We ran r²SCAN ΔSCF on r²SCAN+rVV10 geometries on a surface Cu atom (bonded to 8 Cu, and to N of the adsorbate; 0.1 Å above the adsorbate-free surface's top heavy atom; one of 2 alike) beside the adsorbed product of the step NH3 → NH2* + H* (NH3 dissociates at a bond to H) on adsorbate-free Cu(100) (coverage = 0.99/nm2) (remark: the product may have lower forms) and found that its Cu 2p3/2 BE (vs. EF, one-point calibration to experiment) is 932.37 eV, its Cu 2p3/2 CLS relative to the substrate component is -0.43 eV, its initial-state part of BE(Cu 2p3/2) − BE(substrate Cu 2p3/2) is -0.34 eV and its final-state relaxation term in BE(Cu 2p3/2) − BE(substrate Cu 2p3/2) is -0.09 eV.